Calculated properties

At the DFT (r2SCAN) level, FeCuSb2 (iron copper antimonide) (P-3m1) shows a volume of 19.3 Å³ per atom.